Computed values

Calculations on interstitial phosphorus in zincblende SiC (charge +5) with HSE06 (partly with r2SCAN force constants) + T-matrix (remark: not checked against measurements; the defect's scattering is probably a little low; a charged defect's resonance can depend on the cell's size) yield a lowest resonant phonon-scattering frequency (sharp or broad, from the scattering phase shifts) of 7.7 THz.
Calculations on Cd on Ga's site next to Mn on Ga's site in wurtzite GaN (P63mc) (in its lowest form at each charge) with HSE06 (remark: not checked against measurements) yield a lowest principal value of the elastic dipole (positive if it expands the crystal) (charge +1, Fermi level at the valence band top) of 6.6 eV, a middle principal value of the elastic dipole (positive if it expands the crystal) (charge +1, Fermi level at the valence band top) of 9.1 eV and a highest principal value of the elastic dipole (positive if it expands the crystal) (charge +1, Fermi level at the valence band top) of 9.2 eV.